## wurtzite CdSe (P63mc), interstitial Cu
r2SCAN+rVV10 with HSE06 band edges + a hydrogenic model with r2SCAN's band mass results
remark: a lower state may be missing; spin-orbit coupling matters here, and is left out; less sure for a partly filled d or f shell
trap level E_t − E_v (+1/0): 1.57 eV
donor ionization energy (+1/0): 0.02 eV

## InGaZnO4 (P2/m), Si on Ga's site next to interstitial F, Ga and Zn ordered in rows, charge +1, spin 1/2, about C1 symmetry, nucleus: Ga with 5 O at 1.87 to 2.13 Å, 3.58 Å from the atom with the most spin
PBEsol on HSE06 geometries results
remark: a lower, rearranged state exists; the isotropic part lacks core polarization
⁶⁹Ga isotropic hyperfine coupling: -22.5 MHz
anisotropic part (A∥ − a_iso)/2 of the ⁶⁹Ga hyperfine interaction: 3.41 MHz

## a-Ta2O5 (4.7 OH/nm²), reaction O-H* + Ru(PhEt)(Et-chd) → O-Ru(PhEt)(Et-chd·H)* (Ru(PhEt)(Et-chd) = (1-ethyl-1,4-cyclohexadiene)(ethylbenzene)ruthenium), surface cell area 1.27 nm², p = 10 Pa
transition-state theory on rev-vdW-DF2//r2SCAN+rVV10 results
remark: this method missed its lab check on sticking probabilities; a lower path may exist; a structure isn't fully relaxed; one patch of a glass that a learned potential made; the slab has a lower form; with estimated vibrations
Arrhenius activation energy E_a with the adsorbed state as initial state, T = 250 °C: 0.68 eV
log10[k(250 °C)/s⁻¹] for the adsorbed precursor state reacting: 5.2
log10 of the forward rate per site in s⁻¹ at 250 °C, ignoring the reverse reaction: 1.6

## homogeneous gas reaction in which TaI5 and AlH(CH3)2 swap ligands to yield TaHI4 and Al(CH3)2I
collision theory for hard spheres 5 Å across results
remark: not checked against measurements; no saddle was found, and the real rate may be far lower
log10 k_∞ at 100 °C (upper limit, k_∞ in cm³ molecule⁻¹ s⁻¹): -9.5
log10 k_∞ at 200 °C (upper limit, k_∞ in cm³ molecule⁻¹ s⁻¹): -9.5
log10 k_∞ at 300 °C (upper limit, k_∞ in cm³ molecule⁻¹ s⁻¹): -9.4
log10 k_∞ at 400 °C (upper limit, k_∞ in cm³ molecule⁻¹ s⁻¹): -9.4